Computed values

formula, symmetry, system, method, remark, result
3C-SiC, F-43m, Ta on C's site, r²SCAN with HSE06 band edges + a hydrogenic model with r²SCAN's band mass, "spin-orbit coupling matters here, and is left out; less sure for a partly filled d or f shell", (1+/0) defect level above the top of the valence band 2.19 eV; (1+/0) defect level below the bottom of the conduction band 0.04 eV
BaTiO3, P4mm, "tetragonal perovskite structure, in shear on (010) along [100], other stresses relaxed", HSE06 on r²SCAN geometries, "the same calculation in r2SCAN missed its lab check; in r2SCAN the structure is unstable, or nearly so, even before it's strained; earlier instabilities weren't tested", theoretical strength in shear τ_th (estimated at the strain of the r²SCAN stress peak) 24.5 GPa
polar orthorhombic (Pca21) HfO2, -, "(001) film at +2% biaxial strain, uniform polarization reversal with oxygen crossing the cation planes, through Pbcm", r²SCAN+rVV10, -, volume per cation site at the transition state 32.81 Å3; calculated bandgap (at the transition state) 4.51 eV
gas-phase dissociative electron attachment e⁻ + Me2S → CH3SCH2⁻ (rearranged) + H, -, parent molecule: dimethyl sulfide, CCSD(T)//ωB97X-D3(BJ), not checked against measurements, thermochemical threshold E_th(0 K) 1.68 eV